A defect pair of C in an interstitial position and an Al vacancy in TiAl3 (I4/mmm, #139) (vacancy on the 4d Al site, D022 structure) was studied in r²SCAN, where its relaxation volume (256-site supercell) equals 4.7 Å³, its distance from the defect atom to the nearest Al atom equals 1.96 Å, its distance from the C defect atom to the center of the vacant site equals 2.29 Å and its Bader charge of the C defect atom equals -2.76 e.

An O atom (bonded to 4 In; 3.52 Å from the defect) at interstitial H (charge -1; as H on metal; nearest metals Zn at 1.6 Å, In at 2.6 Å, Zn at 2.7 Å, Ga at 3.1 Å and Zn at 3.1 Å) in amorphous In-Ga-Zn oxide (In:Ga:Zn = 5:1:6) was studied in r²SCAN (remark: such values missed their lab check; a learned potential made the glass; usually not the lowest form at this charge; includes a lasting rearrangement of the glass), where its quadrupole coupling C_Q of ¹⁷O equals -3.07 MHz and its field-gradient asymmetry η equals 0.39.

Within HSE06 (relaxed in HSE06), interstitial O in amorphous In-Ga-Zn oxide (In:Ga:Zn = 1:1:2) (at a site where it rests at charge 0 as a peroxide ion, with O bonded to Ga at 1.89 Å, Ga at 1.97 Å, and O bonded to Zn at 2.10 Å, In at 2.14 Å) (remark: a learned potential made the glass; not checked against measurements, and a related check on crystals missed; one site in one model; includes a lasting rearrangement of the glass) is found to have a transition level above valence band (0/-2) of 1.36 eV.

Within r2SCAN on PBEsol geometries, antisite disorder in FeSi2 (P4/mmm) (long-range order parameter 0.74, where 1 is ordered and 0 random, begun with parallel moments) (remark: not fully relaxed; this functional tends to overestimate metals' moments) is found to have a mean size of an atom's magnetic moment of 0.20 μB and a largest size of an atom's magnetic moment of 2.66 μB.

Within rev-vdW-DF2, an ordered monolayer of the alcohol C18H38O (R-OH → RO* + H*, R = octadecyl, H* on a surface anion) on adsorbate-free β-phase Ga2O3(010) (4.37 molecules per nm², 3 per cell) (remark: this kind of calculation missed its lab check; such tilts were far too large) is found to have a mean tilt of the tails from the surface normal of 39.7 degrees.

Within PBEsol ΔSCF on r2SCAN geometries, a Ti atom (bonded to 5 N at 2.02 to 2.14 Å and 1 H at 2.08 Å; bonded to the added H; in the electrode's outer plane) at H on O's site (2.0 Å into the amorphous SiO2 from the electrode's outer plane) in a stack of TiN(001)/a-SiO2/TiN(001) stack with 1.7 extra O atoms per nm² (remark: atoms' shifts narrowly missed their lab check; one small model of the interface) is found to have a core-level Ti 2p3/2 binding energy (from the Fermi level, calibrated to one measured line) of 455.61 eV, a core-level Ti 2p binding-energy shift (relative to the mean line inside the electrode without the defect) of 0.07 eV, an initial-state part of the Ti 2p shift (relative to the mean line inside the electrode without the defect) of 0.07 eV and a final-state (screening) part of the Ti 2p shift (relative to the mean line inside the electrode without the defect) of 0.00 eV.

Within r2SCAN ΔSCF on r2SCAN+rVV10 geometries, a surface Hf atom (bonded to 6 O, and to O of the adsorbate; 3.0 Å below the adsorbate-free surface's top heavy atom) beside intact adsorbed SO2 on amorphous HfO2 with 6.7 OH groups/nm² (coverage 0.84 per nm²) (remark: its lab check passed, but had no case like this; one small patch, and a learned potential made the glass; its calibration, in a metal, may not carry over; less sure for a transition metal in a compound) is found to have a core-level Hf 4f7/2 binding energy (from the vacuum level of the adsorbate-free surface, calibrated to one measured line) of 20.92 eV.

Within RPBE ΔSCF on r2SCAN+rVV10 geometries, a C atom (in C2H6ClSi; bonded to 3 H and Si; one of 2 alike) of reacted SiMe2Cl2 (split into C2H6ClSi (on Si and Ti) and Cl (on Ti)) on pristine (001) facet of C54-type TiSi2 (coverage 0.64 per nm²) (remark: not checked against measurements; the thin slab distorts; the surface is metastable, as it has a lower form; other products may be lower) is found to have a core-level C 1s binding-energy shift (relative to C bonded to 3 H and Si in gaseous SiMe2Cl2, after adding the adsorbate-free surface's work function) of -2.17 eV.